{"formula": "LaRuGeSi2", "sg": "I4mm", "xc": "SOGGA", "DOS near EF (about ±0.4 eV) [states/eV per atom]": 0.377}
{"formula": "V3AsN", "sg": "Cmcm", "case": "P substitutional on N, 1 in every 6 substituted", "xc": "HSE06", "remark": "doubtful: the cell isn't fully relaxed", "DOS near EF (about ±0.4 eV) [states/eV per atom]": 0.499}
{"formula": "TaTi2SnSe8", "sg": "P3m1", "case": "Bi substituting for Ti (site 2 of 2), 16.7% Bi", "xc": "r2SCAN+rVV10+SOC", "DOS near EF (about ±0.4 eV) [states/eV per atom]": 0.318}
{"formula": "Co2Ni8Zn", "sg": "C2/m", "xc": "r2SCAN", "DOS near EF (about ±0.4 eV) [states/eV per atom]": 0.926, "degree of spin polarisation around EF [%]": -67.57, "shear modulus (VRH average) [GPa]": 96.56, "isotropic Young's modulus in the Voigt–Reuss–Hill (VRH) scheme [GPa]": 250.8, "largest local spin magnetic moment μ_spin [μ_B]": 2.014, "Poisson's ratio from the Hill-averaged bulk and shear moduli": 0.299}
{"formula": "CaMnFeSi2", "sg": "I-4m2", "case": "Pt substitutional on Fe, 1 in every 5 substituted", "xc": "HISS", "DOS near EF (about ±0.4 eV) [states/eV per atom]": 0.283, "degree of spin polarisation around EF [%]": 23.04, "total spin magnetic moment of the cell [μ_B]": 28.47, "largest local spin magnetic moment μ_spin [μ_B]": 3.851}
{"formula": "Ba2Pt5Si", "sg": "I4mm", "case": "As substitutional on Si, 1 in every 4 substituted", "xc": "PBEsol", "DOS near EF (about ±0.4 eV) [states/eV per atom]": 0.332}
{"formula": "Zr4CN3", "sg": "P-1", "case": "Cl substitutional on C, 1 in every 4 substituted", "xc": "GAM", "DOS near EF (about ±0.4 eV) [states/eV per atom]": 0.321}
{"formula": "xifengite (Fe5Si3)", "case": "Ga substitutional on Fe (15-fold site), 1 in every 20 substituted", "xc": "PBEsol", "DOS near EF (about ±0.4 eV) [states/eV per atom]": 0.846, "degree of spin polarisation around EF [%]": -29.35, "largest local spin magnetic moment μ_spin [μ_B]": 1.773}
{"formula": "Nb5VCoRh", "sg": "Pmm2", "xc": "PBEsol", "DOS near EF (about ±0.4 eV) [states/eV per atom]": 1.017, "shear modulus (VRH average) [GPa]": 91.04, "isotropic Young's modulus in the Voigt–Reuss–Hill (VRH) scheme [GPa]": 239.2, "ω_max(Γ) of the simulation cell [cm-1]": 309.2, "enthalpy of mixing ΔH_mix from the Pm-3 end members Nb6CoRh and V6CoRh [meV atom⁻¹]": 29.09, "Poisson's ratio from the Hill-averaged bulk and shear moduli": 0.314}
{"formula": "Ba4Pd3", "sg": "I-43d", "case": "Au substitutional on Pd, 1 in every 12 substituted", "xc": "optPBE-vdW", "DOS near EF (about ±0.4 eV) [states/eV per atom]": 0.579}
{"formula": "TaNbW2Co8", "sg": "P3m1", "case": "Ni substitutional on Co (site 2 of 4), 1 in every 24 substituted", "xc": "r2SCAN", "DOS near EF (about ±0.4 eV) [states/eV per atom]": 1.397}
{"formula": "Nb3AlC", "sg": "Cmcm", "case": "neutral Al-on-Nb antisite (15-fold site), 30 atoms/cell", "xc": "AM05", "DOS near EF (about ±0.4 eV) [states/eV per atom]": 0.479}
{"formula": "HfNi6Sb", "sg": "P4/mmm", "case": "neutral Sb vacancy, 32-atom cell", "xc": "r2SCAN", "DOS near EF (about ±0.4 eV) [states/eV per atom]": 0.783}
{"formula": "TaVB3", "sg": "Cmcm", "case": "neutral B-on-vanadium antisite, 50 atoms/cell", "xc": "MS-PBEl", "DOS near EF (about ±0.4 eV) [states/eV per atom]": 0.301}
{"formula": "Ga5AlN2As4", "sg": "Cm", "case": "Te substitutional on As (site 4 of 4), 1 in every 12 substituted", "xc": "r2SCAN", "DOS near EF (about ±0.4 eV) [states/eV per atom]": 0.102}
{"formula": "Ga6Al2N5P3", "sg": "Cm", "case": "Sn substitutional on P (site 3 of 3), 1 in every 6 substituted", "xc": "HISS", "remark": "doubtful: the k-mesh, or the interpolation on it, may be too coarse", "DOS near EF (about ±0.4 eV) [states/eV per atom]": 0.026}
{"formula": "CrPt2Ni", "sg": "I-4m2", "xc": "PBEsol", "DOS near EF (about ±0.4 eV) [states/eV per atom]": 1.198, "largest local spin magnetic moment μ_spin [μ_B]": 2.212}
{"formula": "A15 Cr3Pt", "xc": "HSE06", "DOS near EF (about ±0.4 eV) [states/eV per atom]": 1.068}
{"formula": "La3PSe2", "sg": "C2/m", "case": "neutral Se-on-P antisite, 36 atoms/cell", "xc": "r2SCAN", "DOS near EF (about ±0.4 eV) [states/eV per atom]": 0.479}
{"formula": "NbWMo2C2", "sg": "P21", "xc": "r2SCAN+rVV10", "DOS near EF (about ±0.4 eV) [states/eV per atom]": 0.471}
{"formula": "LaRhZn11", "sg": "P-1", "case": "neutral vacancy on the Zn sublattice (next to 2 Rh and 8 Zn), 26 atoms/cell", "xc": "PBEsol", "DOS near EF (about ±0.4 eV) [states/eV per atom]": 0.423}
{"formula": "Y7Au2Te2", "sg": "Imm2", "case": "Se substitutional on Te (8-fold site), 1 in every 6 substituted", "xc": "r2SCAN", "DOS near EF (about ±0.4 eV) [states/eV per atom]": 0.839}
{"formula": "U2Co3Si", "sg": "P63/mmc", "xc": "optPBE-vdW", "DOS near EF (about ±0.4 eV) [states/eV per atom]": 1.567, "degree of spin polarisation around EF [%]": 6.28, "largest local spin magnetic moment μ_spin [μ_B]": 0.267}
{"formula": "Ti4V9", "sg": "R-3m", "case": "neutral vacancy on the Ti sublattice (16-fold site), 52 atoms/cell", "xc": "r2SCAN", "DOS near EF (about ±0.4 eV) [states/eV per atom]": 1.438}
{"formula": "Ag4Zn5", "sg": "I4/mmm", "case": "In substitutional on Zn (next to 4 Ag and 8 Zn), 1 in every 15 substituted", "xc": "r2SCAN", "DOS near EF (about ±0.4 eV) [states/eV per atom]": 0.228}
{"formula": "ScRh4", "sg": "C2/m", "case": "La substituting for Sc, 1 in 6", "xc": "r2SCAN+SOC", "DOS near EF (about ±0.4 eV) [states/eV per atom]": 1.035}
{"formula": "Y2Ir3PdGa4", "sg": "C222", "case": "Ru substitutional on Ir (4-fold site), 1 in every 9 substituted", "xc": "PBEsol", "DOS near EF (about ±0.4 eV) [states/eV per atom]": 0.545}
{"formula": "Mo2CSi", "sg": "P-6m2", "xc": "r2SCAN", "DOS near EF (about ±0.4 eV) [states/eV per atom]": 0.461}
{"formula": "L12 NbIr3", "case": "Ru substitutional on Nb, 1 in every 8 substituted", "xc": "PBEsol", "DOS near EF (about ±0.4 eV) [states/eV per atom]": 0.570}
{"formula": "Ta4SiC2", "sg": "Cmcm", "xc": "r2SCAN+SOC", "DOS near EF (about ±0.4 eV) [states/eV per atom]": 0.342}
{"formula": "Hf2Ge", "sg": "I4/mcm", "case": "Sb substitutional on Hf, 1 in every 16 substituted", "xc": "HSE12s", "DOS near EF (about ±0.4 eV) [states/eV per atom]": 0.319}
{"formula": "Nb5Te4", "sg": "I4/m", "case": "Ga substituting for Nb (12-fold site), 1 in 25", "xc": "HISS", "DOS near EF (about ±0.4 eV) [states/eV per atom]": 0.223}